Simulation summary

When gaseous MgS (name: magnesium monosulfide) is calculated with ωB97M-V//ωB97X-D3(BJ) (remark: not checked against measurements), the first vertical ionization energy is 7.68 eV, the IP_ad is 7.59 eV, the electron affinity at the fixed neutral geometry is 1.95 eV, the AEA is 2.01 eV and the vertical detachment energy (VDE) of the anion is 2.03 eV.

When gaseous Hf(NMe2) (name: (dimethylamido)hafnium) is calculated with B2GP-PLYP-D3(BJ)//ωB97X-D3(BJ) (remark: not checked against measurements; spin-contaminated), the first vertical ionization energy is 5.98 eV.

When gaseous dioxane (name: 1,4-dioxane) is calculated with CCSD(T)//ωB97X-D3(BJ), the first vertical ionization energy is 9.43 eV and the IP_ad is 9.04 eV.

We ran r²SCAN-D4//ωB97X-D3(BJ) on gaseous Al(vinyl)Cl2 (name: dichloro(vinyl)aluminium) (remark: not checked against measurements) and found that its first vertical ionization energy is 10.39 eV, its IP_ad is 9.57 eV, its AEA is 1.02 eV and its vertical detachment energy (VDE) of the anion is 2.07 eV.

When gaseous SrF (name: strontium monofluoride) is calculated with r²SCAN-D4//ωB97X-D3(BJ) (remark: not checked against measurements), the first vertical ionization energy is 5.39 eV, the IP_ad is 5.30 eV, the electron affinity at the fixed neutral geometry is 0.79 eV, the AEA is 0.78 eV and the vertical detachment energy (VDE) of the anion is 0.84 eV.

When gaseous GeMeCl2 (name: dichloro(methyl)germanium) is calculated with r²SCAN-D4//ωB97X-D3(BJ) (remark: not checked against measurements), the first vertical ionization energy is 8.76 eV, the IP_ad is 7.75 eV, the electron affinity at the fixed neutral geometry is 1.87 eV, the AEA is 2.75 eV and the vertical detachment energy (VDE) of the anion is 3.29 eV.

We ran ωB97M-V//ωB97X-D3(BJ) on gaseous ZrCl3(NEt2) (name: trichloro(diethylamido)zirconium) (remark: not checked against measurements) and found that its first vertical ionization energy is 9.05 eV, its IP_ad is 8.34 eV, its electron affinity at the fixed neutral geometry is 0.43 eV, its AEA is 1.12 eV and its vertical detachment energy (VDE) of the anion is 1.64 eV.

When gaseous MoF2Cl3 (name: trichlorodifluoromolybdenum) is calculated with PBE0-D3(BJ)//ωB97X-D3(BJ) (remark: not checked against measurements), the first vertical ionization energy is 9.76 eV, the IP_ad is 9.35 eV, the electron affinity at the fixed neutral geometry is 3.45 eV, the AEA is 3.87 eV and the vertical detachment energy (VDE) of the anion is 4.20 eV.

When gaseous TiCpMe (name: (cyclopentadienyl)(methyl)titanium) is calculated with CCSD(T)//ωB97X-D3(BJ) (remark: not checked against measurements), the first vertical ionization energy is 6.39 eV, the IP_ad is 6.27 eV and the electron affinity at the fixed neutral geometry is 0.17 eV.

We ran CCSD(T)//ωB97X-D3(BJ) on gaseous V(SH)2 (name: bis(sulfanyl)vanadium) (remark: not checked against measurements) and found that its first vertical ionization energy is 8.76 eV, its IP_ad is 8.00 eV, its electron affinity at the fixed neutral geometry is 1.55 eV, its AEA is 1.58 eV and its vertical detachment energy (VDE) of the anion is 1.69 eV.

When gaseous RhF4 (name: rhodium tetrafluoride) is calculated with CCSD(T)//ωB97X-D3(BJ) (remark: not checked against measurements; a large triples correction), the first vertical ionization energy is 12.93 eV and the vertical detachment energy (VDE) of the anion is 5.30 eV.

When gaseous Ru(C6H6)(C4H6) (name: (benzene)(butadiene)ruthenium) is calculated with PBE0-D3(BJ)//ωB97X-D3(BJ) (remark: not checked against measurements), the first vertical ionization energy is 6.83 eV and the IP_ad is 6.30 eV.

We ran PBE0-D3(BJ)//ωB97X-D3(BJ) on gaseous LuF2 (name: lutetium difluoride) (remark: not checked against measurements) and found that its first vertical ionization energy is 7.15 eV, its IP_ad is 7.04 eV, its electron affinity at the fixed neutral geometry is 1.29 eV, its AEA is 1.32 eV and its vertical detachment energy (VDE) of the anion is 1.39 eV.

We ran r²SCAN-D4//ωB97X-D3(BJ) on gaseous SeOF (name: fluorooxoselenium) (remark: not checked against measurements) and found that its first vertical ionization energy is 10.02 eV, its IP_ad is 9.95 eV, its electron affinity at the fixed neutral geometry is 1.29 eV and its vertical detachment energy (VDE) of the anion is 1.71 eV.

We ran PBE0-D3(BJ)//ωB97X-D3(BJ) on gaseous SiH(OH)3 (name: trihydroxysilane) (remark: not checked against measurements) and found that its first vertical ionization energy is 11.42 eV and its IP_ad is 10.43 eV.

We ran ωB97M-V//ωB97X-D3(BJ) on gaseous n-C3F7 (name: heptafluoropropyl radical) (remark: not checked against measurements) and found that its first vertical ionization energy is 10.25 eV, its electron affinity at the fixed neutral geometry is 1.00 eV and its vertical detachment energy (VDE) of the anion is 3.05 eV.

When gaseous FeI (name: iron monoiodide) is calculated with PBE0-D3(BJ)//ωB97X-D3(BJ) (remark: not checked against measurements; a ground state's spin is unsure), the first vertical ionization energy is 7.69 eV, the IP_ad is 7.61 eV and the AEA is 1.67 eV.

We ran CCSD(T)//ωB97X-D3(BJ) on gaseous AsO (name: arsenic monoxide) (remark: not checked against measurements) and found that its first vertical ionization energy is 8.26 eV, its IP_ad is 8.27 eV, its electron affinity at the fixed neutral geometry is 1.10 eV, its AEA is 1.25 eV and its vertical detachment energy (VDE) of the anion is 1.27 eV.

We ran PBE0-D3(BJ)//ωB97X-D3(BJ) on gaseous InMe3(SMe2) (name: (dimethyl sulfide)trimethylindium) (remark: not checked against measurements) and found that its first vertical ionization energy is 8.20 eV and its IP_ad is 7.26 eV.

We ran CCSD(T)//ωB97X-D3(BJ) on gaseous SiO(OH)2 (name: dihydroxooxosilicon) (remark: not checked against measurements) and found that its first vertical ionization energy is 11.13 eV, its IP_ad is 10.48 eV, its AEA is 0.58 eV and its vertical detachment energy (VDE) of the anion is 1.79 eV.

When gaseous NbCl5(AsH3) (name: (arsine)pentachloroniobium) is calculated with B2GP-PLYP-D3(BJ)//ωB97X-D3(BJ) (remark: not checked against measurements), the first vertical ionization energy is 10.19 eV, the electron affinity at the fixed neutral geometry is 2.51 eV, the AEA is 2.89 eV and the vertical detachment energy (VDE) of the anion is 3.12 eV.

We ran r²SCAN-D4//ωB97X-D3(BJ) on gaseous LuF (name: lutetium monofluoride) (remark: not checked against measurements) and found that its first vertical ionization energy is 6.95 eV and its IP_ad is 6.90 eV.

We ran PBE0-D3(BJ)//ωB97X-D3(BJ) on gaseous P(SiH3)3 (name: tris(silyl)phosphine) (remark: not checked against measurements) and found that its first vertical ionization energy is 9.29 eV and its IP_ad is 8.12 eV.

When gaseous TiEt (name: ethyltitanium) is calculated with r²SCAN-D4//ωB97X-D3(BJ) (remark: not checked against measurements), the first vertical ionization energy is 6.48 eV, the ionization energy (adiabatic, cation rearranged) is 6.10 eV, the electron affinity at the fixed neutral geometry is 0.51 eV, the AEA is 0.53 eV and the vertical detachment energy (VDE) of the anion is 0.55 eV.

When gaseous BaMe (name: methylbarium) is calculated with B2GP-PLYP-D3(BJ)//ωB97X-D3(BJ) (remark: not checked against measurements), the first vertical ionization energy is 4.68 eV, the IP_ad is 4.67 eV, the electron affinity at the fixed neutral geometry is 0.71 eV, the AEA is 0.74 eV and the vertical detachment energy (VDE) of the anion is 0.73 eV.

When gaseous MoCl(CO) (name: carbonylchloromolybdenum) is calculated with ωB97M-V//ωB97X-D3(BJ) (remark: not checked against measurements), the first vertical ionization energy is 8.35 eV, the IP_ad is 7.93 eV, the AEA is 1.29 eV and the vertical detachment energy (VDE) of the anion is 1.64 eV.

When gaseous SiHClBrI (name: bromochloroiodosilane) is calculated with r²SCAN-D4//ωB97X-D3(BJ) (remark: this method's mean absolute error is over its lab check's limit), the first vertical ionization energy is 9.71 eV.

When gaseous SiBrI2 (name: bromodiiodosilyl radical) is calculated with CCSD(T)//ωB97X-D3(BJ) (remark: not checked against measurements), the first vertical ionization energy is 8.12 eV, the electron affinity at the fixed neutral geometry is 2.28 eV, the AEA is 3.21 eV and the vertical detachment energy (VDE) of the anion is 3.72 eV.

When gaseous NiCl2(py) (name: dichloro(pyridine)nickel) is calculated with B2GP-PLYP-D3(BJ)//ωB97X-D3(BJ) (remark: not checked against measurements; an electronic state is unsure), the first vertical ionization energy is 10.10 eV.

We ran B2GP-PLYP-D3(BJ)//ωB97X-D3(BJ) on gaseous Al(MeCp)Me (name: methyl(methylcyclopentadienyl)aluminium) (remark: not checked against measurements) and found that its first vertical ionization energy is 5.95 eV, its IP_ad is 4.89 eV, its electron affinity at the fixed neutral geometry is 0.26 eV, its adiabatic electron affinity EA_ad (anion undergoes rearrangement) is 1.04 eV and its VDE of the rearranged anion is 1.90 eV.

When gaseous Si(OMe)3(OPh) (name: trimethoxy(phenoxy)silane) is calculated with ωB97M-V//ωB97X-D3(BJ) (remark: not checked against measurements), the first vertical ionization energy is 8.40 eV and the IP_ad is 7.88 eV.

We ran PBE0-D3(BJ)//ωB97X-D3(BJ) on gaseous SnMe2(NH2) (name: amidodimethyltin) (remark: not checked against measurements) and found that its first vertical ionization energy is 7.04 eV, its IP_ad is 6.19 eV, its electron affinity at the fixed neutral geometry is 0.88 eV, its AEA is 1.52 eV and its vertical detachment energy (VDE) of the anion is 2.09 eV.